Calculated properties

According to r²SCAN, the (10-10) facet of Al₃PdCo₂Zr₃ [P-62m] (thickness t = 18.0 Å) has a density of states within about 0.2 eV of the Fermi level of 0.678 states/eV per atom.
According to r²SCAN, the (110) surface of V4CrIr5 [P4/mmm] (7.6 Å film) has a density of states within about 0.2 eV of the Fermi level of 1.151 states/eV per atom.
At the PBEsol level, the (110) facet of Al₂NiPt [Fm-3m] (thickness t = 6.3 Å) shows a density of states within about 0.2 eV of the Fermi level of 0.420 states/eV per atom.
At the PBEsol level, the (001) facet of AgAu [Imma] (thickness t = 12.1 Å) shows a density of states within about 0.2 eV of the Fermi level of 0.322 states/eV per atom.
According to LDA, the (010) facet of Sn₂Ag₄Ba₃ [C2/m] (thickness t = 7.2 Å) has a density of states within about 0.2 eV of the Fermi level of 0.633 states/eV per atom.
At the PBEsol level, the (101) facet of Co₅BSi₂ [I4/mcm] (thickness t = 7.7 Å) shows a density of states within about 0.2 eV of the Fermi level of 1.021 states/eV per atom, a spin polarisation near the Fermi level of -50.08 % and a largest spin moment on one atom of 0.964 μB.
At the HSE06 level, the (11-20) facet of GaCuTi₄N₂ [P-6m2] (thickness t = 5.9 Å) shows a density of states within about 0.2 eV of the Fermi level of 0.426 states/eV per atom.
According to vdW-DF-cx, MnP-type IrSi has a density of states within about 0.2 eV of the Fermi level of 0.442 states/eV per atom.
According to r²SCAN, the (10-10) facet of Au₂NiSc₃ [P-3m1] (thickness t = 8.0 Å) has a density of states within about 0.2 eV of the Fermi level of 0.652 states/eV per atom.
According to rev-vdW-DF2, a thin (010)-oriented layer of YBa₂S₃ (roughly 13 angstroms thick, using the ordered phase's crystallographic axes) has a density of states within about 0.2 eV of the Fermi level of 0.413 states/eV per atom.
At the HISS level, the (110) facet of Sc₄Y [I4/mmm] (thickness t = 9.3 Å) shows a density of states within about 0.2 eV of the Fermi level of 1.365 states/eV per atom.
According to r²SCAN+SOC, the (001) facet of RhIr [Pmmn] (thickness t = 10.8 Å) has a density of states within about 0.2 eV of the Fermi level of 1.254 states/eV per atom.